DFT results

low-cristobalite SiO2(101) (single-silanol coverage: 4.9 nm⁻²), band of the bend of OH bonded to Si (mixed with the Si-O stretch of OH bonded to Si; one mode per cell) at the reacting site before the step O-HfCl3* + H2Se → O-HfCl2(SeH)* + HCl (earlier: HfCl4 binds at O-H and loses Cl as HCl), 1.6 nm² cell; rev-vdW-DF2 (remark: such values missed their lab check in r2SCAN+rVV10); wave number (harmonic): 895 cm^-1
bare (-111) surface of monoclinic HfO2, surface Hf atom (bonded to 6 O, and to N of the adsorbate; 1.1 Å below the adsorbate-free surface's top heavy atom; one of 2 alike) beside the adsorbed product of the step Hf(NMe2)3* → Hf(NMe2)2* + NMe2* (earlier: Hf(NMe2)4 dissociates at its bond to NMe2), coverage 0.76 per nm²; HSE06 ΔSCF on r²SCAN+rVV10 geometries (remark: its lab check passed, but had no case like this; its calibration, in a metal, may not carry over; the product may have lower forms; less sure for a transition metal in a compound); binding energy Eb of the hafnium 4f7/2 level with respect to the vacuum level of the surface without adsorbates (calibrated to one measured line): 21.25 eV